Computed values

| Compound | System | Functional | Remark | in-plane surface stress τ in the direction of the 5.08 Å cell vector (positive in tension) [N/m] | Diagonal component of the surface stress tensor perpendicular to the 5.08 Å lattice vector (tension taken as positive) [N/m] | Unsigned shear surface stress along the cell's 5.08 Å side [N/m] |
|---|---|---|---|---|---|---|
| freestanding (100)-oriented antipolar Pbca ZrO2 thin film with a thickness of 5 cation layers | hkl relative to a 10.1 Å × 5.3 Å × 5.1 Å cell, unpassivated | r2SCAN+rVV10 | not checked against measurements; it may have no barrier to the lower form; only metastable | 0.14 | 3.59 | 3.20 |